| Compound | Space group | Theory | Computed band gap [eV] |
|---|---|---|---|
| CrCo3Rh5 | Imm2 | PBEsol+DMFT | 0.0 |